Computed values

Calculations on ScInCrWO8 in P3m1 with r2SCANh yield a median photon energy hν for optical transitions of 7.676 eV.
With DFT-HSE06, we obtain for Sr5Ga9 intermetallic in C2/m a mean density of states in a window of roughly ±0.4 eV centred on EF of 0.304 states/eV per atom.
Calculations on Sn2SbTe4 in Fdd2 with DFT-r2SCAN yield a density of 5.955 g cm⁻³, an average nearest-neighbour interatomic distance of 2.995 Å, an a-axis length of 14.82 Å, a b lattice parameter of 14.96 Å, a lattice constant c of 8.746 Å and an average distance between Te and its 4 nearest neighbours of 3.093 Å.
With optB88-vdW, we obtain for the V_O^{×} defect (site 7 of 8) in ordered Hf0.5Ti0.5TaO4 in Cm (supercell size: 36 atoms) (remark: doubtful: the average over energy may be far from the value at the Fermi level itself, and can even change the other way) a mean density of states in a window of roughly ±0.4 eV centred on EF of 0.289 states/eV per atom.
Calculations on MgMnIn4Se5S3 in P1 with PET-OMat-S (machine-learned potential) yield a speed of sound (shear waves, polycrystal) of 1.955 km s⁻¹ and a Debye temperature derived from elastic moduli of 223.4 K.
With DFT-r2SCAN, we obtain for the Pd_Cu defect in Co3Cu intermetallic in P-6m2 (12.5% Pd doping) an a-axis length of 2.484 Å, a lattice constant c of 16.53 Å, an average distance from the dopant site to its 12 nearest neighbors of 2.544 Å and a per-atom volume change ΔV/V0 of 1.010 %.
With PET-OMat-S (machine-learned potential), we obtain for cobalt palladium silicide (Co2Pd3Si10) in Immm a V/N of 14.7 Å^3/atom.
With SCAN+rVV10, we obtain for a nanosheet of ordered MoS1.25Se0.5Te0.25 in Pm (thickness 1 layer) (remark: doubtful) a conduction band minimum below the vacuum level of 3.72 eV.
With MACE-MPA-0 (machine-learned potential), we obtain for the Ti_Ta^{×} defect in TiTaCo2Al4 intermetallic in P4mm (32-atom supercell, referenced to the pure elements) an E_form of -0.45 eV.
With r2SCAN+rVV10, we obtain for the (010) face of Cr5Fe3 intermetallic in Cmmm (9.9 Å slab) (remark: doubtful) a WF of 4.98 eV.
Calculations on the (101) face of zinc aluminum selenide (ZnAl2Se4) in I-42m (9.7 Å slab) with DFT-HSE06 yield an E_surf of 0.55 J/m^2.
With SevenNet-0 (machine-learned potential), we obtain for the (100) face of strontium hafnium tin oxide (Sr2HfSnO6) in I4/m (5.7 Å slab) an E_surf of 0.92 J/m^2.
With DFT-r2SCAN, we obtain for the (110) surface of LaCu2F6 in C2/m (11.1 Å film) a mean density of states in a window of roughly ±0.2 eV centred on EF of 0.431 states/eV per atom, a spin polarization near EF of -100 % and a highest spin magnetic moment among all atomic sites of 0.452 μB.
With DFT-HSE06, we obtain for the (110) face of Sc3Rh2Al intermetallic in P4/mmm (9.1 Å slab) a WF of 3.97 eV.
Calculations on vanadium niobium oxide (VNbO4) in P2/c with vdW-DF2 yield a highest spin magnetic moment among all atomic sites of 1.737 μB.
Calculations on InGa5Te3Se3 in Cm with optB88-vdW (remark: doubtful: it includes the strain energy of another functional's geometry) yield a ΔHf of -0.45 eV/atom.